- N-incorporated SiO$_{2}$ on the polar surfaces of 4H-SiC, Si atom (bonded to 1 H at 1.79 Å and 3 C at 1.84 to 1.85 Å; bonded to the added H; 5.9 Å into the 4H-SiC from the interface at the Si face (0001) of 4H-SiC) at interstitial H (charge +1; 4.5 Å into the 4H-SiC from the interface at the Si face (0001) of 4H-SiC) in a stack: r2SCAN ΔSCF on HSE06 geometries (remark: atoms' shifts narrowly missed their lab check; one small model of the interface; the frozen core made Si's shifts 12% too large in test molecules) Si 2p binding energy minus its average over interior sites of the 4H-SiC without the defect 1.06 eV
- SiO$_{2}$ on unstrained Si$_{0.5}$Ge$_{0.5}$(001), Si atom (bonded to 4 O at 1.61 to 1.63 Å; 5.7 Å into the amorphous SiO2 from the interface) in a stack: HSE06 ΔSCF (remark: atoms' shifts narrowly missed their lab check; one small model of the interface; the alloy is an ordered stand-in; the frozen core made Si's shifts 12% too large in test molecules; includes this model's interface dipole) Si 2p binding energy shift relative to the average inside the Si$_{0.5}$Ge$_{0.5}$ layer 4.39 eV